| Compound | Symmetry | System | Functional | Remark | Result |
|---|---|---|---|---|---|
| TiAg2Au | I4/mmm | - | r²SCAN | doubtful: it relaxed to a cell whose proportions differ from the given one's by over 8% | net spin moment 0.34 μB per atom |
| ScRhPtAu | Pmmm | - | vdW-DF-cx | doubtful: it includes the strain energy of another functional's geometry | formation enthalpy -0.82 eV per atom |
| LaScCu2Ga2 | P-3m1 | at 3 GPa | LDA | - | atomic volume 17.6 Å^3/atom |
| Al2NP | P-4m2 | - | vdW-DF3-opt2 | doubtful | hole effective mass mh* harmonically averaged over directions 0.488 mₑ |
| K2O | P4_2/mnm | - | PET-OMAD-S (machine-learned potential) | - | Voigt–Reuss–Hill shear modulus 12.97 GPa; Young's modulus (Voigt–Reuss–Hill average) 33.31 GPa; elastic stiffness c11 33.16 GPa; elastic stiffness c12 25.68 GPa; elastic stiffness c13 13.42 GPa; elastic stiffness c33 61.99 GPa |
| AuCNS | R3m | - | LDA | - | atomic volume 19.7 Å^3/atom |
| HfScCoNi | Amm2 | - | r2SCAN+rVV10 | - | formation enthalpy -0.31 eV per atom |
| Ba2HgTe2F2 | P-4m2 | - | PBEsol | without LO-TO splitting | highest phonon wavenumber at q = 0 (without LO–TO splitting) 241 cm^-1 |
| MgCdZn2O4 | I-42m | - | PBEsol | - | formation enthalpy -1.63 eV per atom |
| GaAlN2 | R-3m | +0.8% uniaxial strain along [11-20] | PBEsol | - | atomic volume 8.9 Å^3/atom |
| Cu2Ga2Se3S | C2 | P = 3 GPa | HSE06 | - | atomic volume 20.5 Å^3/atom |
| YInSiGeO7 | P1 | - | r²SCAN | doubtful | hole effective mass mh* harmonically averaged over directions 1.995 mₑ |